First-principles data

Cl/Cu(100) at a coverage of 3.9 atoms/nm², recoil ejection of Cu from the surface, kick along the outward normal to the Cu atom, which has 8 Cu-Cu and 1 Cu-Cl bonds to the surface and lies 1.69 Å below the highest atom, 1.01 nm² cell at 0 K, one trajectory after a recoil of 5.417 eV | r²SCAN molecular dynamics | magnetic moment within the Cu's atomic spheres (at 14.24 fs): 0.00 μB | magnetic moment within the Cu's atomic spheres (at 26.28 fs): 0.00 μB | magnetic moment within the Cu's atomic spheres (at 42.24 fs): 0.00 μB | magnetic moment within the Cu's atomic spheres (at 60.02 fs): 0.00 μB | magnetic moment within the Cu's atomic spheres (at 80.7 fs): 0.00 μB | magnetic moment within the Cu's atomic spheres (at 105.93 fs): 0.00 μB